When Hf₂VCr₂N₅ (space group #160) is calculated with SevenNet-l3i5 (machine-learned potential), the minimum optical phonon frequency ω_min at the Γ point (imaginary modes negative) is 53.49 1/cm.

We ran HSE on InFeI₃ (space group #12) and found that its computed VBM–CBM gap is 1.23 eV.